DFT results

With r2SCAN meta-GGA, we obtain for cubic Sc46Ta15Al47 (Fm-3m, no. 225) (remark: the magnetic order is undecided) a magnetic moment of 0.02 μB per atom.
With r2SCAN meta-GGA, we obtain for rhombohedral NiBTe3 (R-3, no. 148) a magnetic moment of 0.00 μB per atom.
With r²SCAN+rVV10, we obtain for tetragonal NaBiSn2Te4 (P4/mmm, no. 123) a magnetic moment of 0.00 μB per atom.
With r²SCAN+U+rVV10, we obtain for triclinic NiCoSnO5 (P-1, no. 2) (remark: the magnetic order is undecided) a magnetic moment of 0.38 μB per atom.
With r²SCAN+U, we obtain for monoclinic NbV2O6 (P2_1, no. 4) (remark: the magnetic order is undecided) a magnetic moment of 0.00 μB per atom.
With r2SCAN meta-GGA, we obtain for bcc cobalt a magnetic moment of 1.92 μB per atom. In the lab, it shows a saturation moment per atom of 1.41 μB (bcc).
With r²SCAN+rVV10, we obtain for orthorhombic Fe4SnSe3S2 (Cmcm, no. 63) a magnetic moment of 0.00 μB per atom.
Calculations on GaSiBO5 (C2/c) with r2SCAN meta-GGA yield a magnetic moment of 0.00 μB per atom.
With r²SCAN+rVV10, we obtain for PtInS4 (P2/m) a magnetic moment of 0.00 μB per atom.
With r2SCAN meta-GGA, we obtain for tetragonal K4LiSn2N3 (I4/mmm, no. 139) a magnetic moment of 0.00 μB per atom.
Calculations on monoclinic Mn2MoO6 (P2/c, no. 13) with r²SCAN+U yield a magnetic moment of 0.00 μB per atom.
Calculations on tetragonal Mg2MnWN4 (I4/mmm, no. 139) with r2SCAN meta-GGA yield a magnetic moment of 0.00 μB per atom.
With r²SCAN+rVV10, we obtain for triclinic CaBi(AsO4)Cl2 (P-1, no. 2) a magnetic moment of 0.00 μB per atom.
Calculations on Zr2FeZn (Fm-3m) with r2SCAN meta-GGA yield a magnetic moment of 0.08 μB per atom.
With r²SCAN+rVV10, we obtain for monoclinic HoGaBr6 (C2/c, no. 15) (remark: 4f moments left out) a magnetic moment of 0.00 μB per atom.
With r2SCAN meta-GGA, we obtain for triclinic CoPd5Pb2Bi2Se4 (P1, no. 1) (remark: the magnetic order is undecided) a magnetic moment of 0.12 μB per atom.